First-principles data

amorphous InGaZnO₄, Zn atom (with a share of the trapped electrons; neighbours O at 2.01, 2.01 and 2.26 Å; nearest metal Zn at 2.44 Å; 2.42 Å from the defect) at an O vacancy (charge 0; the missing O was bonded to 1 Ga and 2 Zn; nearest metals Zn at 1.8 Å, Zn at 2.4 Å, Ga at 3.5 Å, Zn at 3.6 Å and Zn at 3.6 Å) by LAK on r2SCAN geometries (remark: such values missed their lab check; a learned potential made the glass; it may ionize in a larger cell; includes a lasting rearrangement of the glass) => ⁶⁷Zn quadrupole coupling constant (C_Q) 23.0 MHz, quadrupolar asymmetry parameter η_Q 0.30
amorphous In-Zn oxide (In:Zn = 1:3), Zn atom (bonded to 4 O at 1.93 to 2.02 Å), defect-free, quenched sample 3 by HSE06 on r2SCAN geometries (remark: such values missed their lab check; a learned potential made the glass; the sign means little, as η is near 1) => ⁶⁷Zn quadrupole coupling constant (C_Q) 14.5 MHz
amorphous In-Ga-Zn oxide (In:Ga:Zn = 1:1:4), Zn atom (bonded to 4 O; 3.23 Å from the defect) at interstitial H (charge +1; as a hydroxyl; nearest metals Ga at 2.5 Å, Zn at 2.5 Å, Zn at 2.6 Å, Zn at 2.7 Å and In at 2.8 Å) by HSE06 on r2SCAN geometries (remark: such values missed their lab check; a learned potential made the glass) => ⁶⁷Zn quadrupole coupling constant (C_Q) -21.6 MHz
amorphous In-Ga-Zn oxide (In:Ga:Zn = 1:3:6), Zn atom (bonded to 4 O; 3.49 Å from the defect) at interstitial H (charge -1; as H on metal; nearest metals Ga at 1.6 Å, Zn at 1.9 Å, Ga at 2.5 Å, Zn at 3.2 Å and Zn at 3.5 Å) by r2SCAN (remark: such values missed their lab check; a learned potential made the glass; usually not the lowest form at this charge) => ⁶⁷Zn quadrupole coupling constant (C_Q) 24.0 MHz, quadrupolar asymmetry parameter η_Q 0.30
amorphous InZnO_x (In/Zn = 1/5), Zn atom (bonded to 5 O at 1.95 to 2.24 Å), pristine, quenched model 2 by HSE06 on r2SCAN geometries (remark: such values missed their lab check; a learned potential made the glass) => ⁶⁷Zn quadrupole coupling constant (C_Q) -18.8 MHz
amorphous In-Ga-Zn oxide (In:Ga:Zn = 3:1:2), Zn atom (bonded to 4 O at 1.95 to 2.01 Å), defect-free, quenched sample 5 by LAK on r2SCAN geometries (remark: such values missed their lab check; a learned potential made the glass; the sign means little, as η is near 1) => ⁶⁷Zn quadrupole coupling constant (C_Q) -12.3 MHz
amorphous In-Ga-Zn oxide (In:Ga:Zn = 1:2:1), Zn atom (bonded to 4 O at 1.90 to 2.08 Å), defect-free, quenched sample 1 by LAK on r2SCAN geometries (remark: such values missed their lab check; a learned potential made the glass) => ⁶⁷Zn quadrupole coupling constant (C_Q) -21.9 MHz
amorphous indium gallium zinc oxide with an atomic ratio of In:Ga:Zn = 4:2:3, Zn atom (bonded to 5 O at 2.05 to 2.22 Å), pristine, quenched model 2 by r2SCAN with semicore states (remark: such values missed their lab check; a learned potential made the glass; the sign means little, as η is near 1) => ⁶⁷Zn quadrupole coupling constant (C_Q) -9.8 MHz
amorphous indium gallium zinc oxide with an atomic ratio of In:Ga:Zn = 5:1:6, Zn atom (bonded to 4 O at 1.95 to 2.00 Å) (the higher in coupling of 2 such), pristine, quenched model 1 by HSE06 on r2SCAN geometries (remark: such values missed their lab check; a learned potential made the glass) => ⁶⁷Zn quadrupole coupling constant (C_Q) 12.7 MHz
amorphous GaZnO_x (Ga/Zn = 1/1), Zn atom (bonded to 4 O at 1.93 to 2.00 Å), pristine, quenched model 1 by r2SCAN with semicore states (remark: such values missed their lab check; a learned potential made the glass; the sign means little, as η is near 1) => ⁶⁷Zn quadrupole coupling constant (C_Q) -7.6 MHz
amorphous GaZnO_x (Ga/Zn = 1/2), Zn atom (bonded to 4 O; 2.74 Å from the defect) at an O vacancy holding one H (charge +1; as H on metal; the missing O was bonded to 2 Ga and 2 Zn; nearest metals Ga at 1.7 Å, Zn at 2.5 Å, Zn at 2.7 Å, Zn at 3.4 Å and Ga at 3.6 Å) by r2SCAN (remark: such values missed their lab check; a learned potential made the glass; includes a lasting rearrangement of the glass) => ⁶⁷Zn quadrupole coupling constant (C_Q) 31.8 MHz, quadrupolar asymmetry parameter η_Q 0.24
amorphous indium gallium zinc oxide with an atomic ratio of In:Ga:Zn = 1:1:2, Zn atom (bonded to 3 O; to 4 O without the defect; 2.52 Å from the defect) at an O vacancy (charge +2; the missing O was bonded to 1 Ga and 2 Zn; nearest metals Zn at 2.4 Å, Zn at 2.5 Å, Ga at 3.0 Å, Zn at 3.6 Å and Zn at 3.6 Å) by LAK on r2SCAN geometries (remark: such values missed their lab check; a learned potential made the glass) => ⁶⁷Zn quadrupole coupling constant (C_Q) 48.5 MHz
amorphous In-Ga-Zn oxide (In:Ga:Zn = 2:1:3), Zn atom (bonded to 5 O; 3.57 Å from the defect) at an O vacancy holding one H (charge -1; as H on metal; the missing O was bonded to 2 In and 2 Zn; nearest metals Zn at 1.9 Å, In at 1.9 Å, Zn at 2.3 Å, In at 2.6 Å and Zn at 3.7 Å) by HSE06 on r2SCAN geometries (remark: such values missed their lab check; a learned potential made the glass; it may ionize in a larger cell; metals trap two of the electrons, and in HSE06 such forms are almost never as stable as charge +1) => ⁶⁷Zn quadrupole coupling constant (C_Q) 15.0 MHz